amorphous SiO2 with 4.1 OH per nm², band of the symmetric C-H stretch of CH3 bonded to Si (2 modes per cell) at the reacting site after the step O-H* + SiMe3Cl → O-SiMe2Cl* + CH4, 1.5 nm² cell by r2SCAN+rVV10 (remark: such values missed their lab check in r2SCAN+rVV10; one small patch, and a learned potential made the glass; the product may have lower forms) => lowest harmonic frequency in the band 3020 1/cm, ν̃_harm of the band's highest-wavenumber component 3025 1/cm
dimerized Si(100) slab (2×1 reconstruction, one terminal H per dimer atom), band of the bend of SiH bonded to three Si (8 modes per cell) at the reacting site after the step Si-H* + MoCl5 → Si-MoCl4* + HCl, lateral cell size 1.2 nm² by r2SCAN+rVV10 (remark: the product may have lower forms) => lowest harmonic frequency in the band 595 1/cm, ν̃_harm of the band's highest-wavenumber component 651 1/cm